DFT results

## monoclinic RbAg2AuSe2 in C2/m
DFT-PBEsol results
formation energy: -0.38 eV per atom

## cubic Hf6InGaN in F-43m
rMS-RPBEl results
formation energy: -0.51 eV per atom

## monoclinic MnFePt2Ni7 in Cm
DFT-PBEsol results
formation energy: -0.04 eV per atom

## rhombohedral Al5B2N7 in R3m
rev-vdW-DF2 results
remark: doubtful: it includes the strain energy of another functional's geometry
formation energy: -1.30 eV per atom

## monoclinic Hf3Ni2Si3Ge in Cm
hybrid DFT (HSE06) results
formation energy: -0.78 eV per atom

## rhombohedral V7W6 in R-3m
hybrid DFT (HSE06) results
remark: doubtful: it includes the strain energy of another functional's geometry
formation energy: 0.00 eV per atom

## CdSn3Te4 in P4/mmm
MACE-MPA-0 (machine-learned potential) results
formation energy: -0.31 eV per atom

## Al3GaS4F4 in P3m1
r2SCAN+D3(BJ) results
formation energy: -2.10 eV per atom

## tetragonal Ra2GeO4 in I4/mmm
DFT (r2SCAN) results
formation energy: -2.42 eV per atom

## Ti4Ru5Al in P4/mmm
DFT-PBEsol results
formation energy: -0.76 eV per atom

## FeCo3Pd3 in Imm2
hybrid DFT (HSE06) results
remark: doubtful: it includes the strain energy of another functional's geometry
formation energy: -0.26 eV per atom

## monoclinic Sn3SiSeO7 in C2
DFT (r2SCAN) results
formation energy: -1.55 eV per atom

## orthorhombic Y4Cd4Al3Ga in Imm2
BEEF-vdW results
remark: doubtful: it includes the strain energy of another functional's geometry
formation energy: -0.37 eV per atom

## ScCo2BSi in I4mm
hybrid DFT (HSE06) results
remark: doubtful: it includes the strain energy of another functional's geometry
formation energy: -0.51 eV per atom

## cubic Sc2PdAg in Fm-3m
hybrid DFT (HSE06) results
remark: doubtful: it includes the strain energy of another functional's geometry
formation energy: -0.66 eV per atom

## monoclinic In7GaTe4Se4 in Pm
PET-MAD-S 1.6+D3(BJ) (machine-learned potential) results
formation energy: -0.54 eV per atom